We ran GGA-PBEsol on the band of the O-H stretch of weakly hydrogen-bonded OH bonded to Si (the higher in wavenumber of 2 such; 2 modes per cell) at the reacting site before the step O-H* + Mo(NMe2)4 → O-Mo(NMe2)3* + HNMe2 on low-cristobalite SiO$_{2}$(101) (single-silanol coverage: 4.9 nm⁻²) (1.6 nm² supercell) (remark: not checked against measurements; rough, from few k-points) and found that its integrated IR absorption intensity per cell, summed over both in-plane polarisations is 790 km/mol.